r²SCAN ΔSCF on r²SCAN+rVV10 geometries predicts that a surface Hf atom (bonded to 6 O, and to Cl of the adsorbate; 0.6 Å below the adsorbate-free surface's top heavy atom) beside intact adsorbed MoO2Cl2 on clean m-HfO2(001) (0.95 nm⁻² coverage) (remark: its lab check passed, but had no case like this; the surface is metastable, as it has a lower form; partly dissociated, with a bond stretched by over 18%; its calibration, in a metal, may not carry over; at best metastable, as a reacted form is lower; a bond of the surface opens; less sure for a transition metal in a compound) has a core-level Hf 4f7/2 binding energy (from the vacuum level of the adsorbate-free surface, calibrated to one measured line) of 22.18 eV.